DFT results

Q: What does r2SCAN+rVV10 give for LaCuO3 (01-12)/SmSF (001) (remark: this method failed a lab check: work of separation)?
A: The work of separation is 1.86 J/m².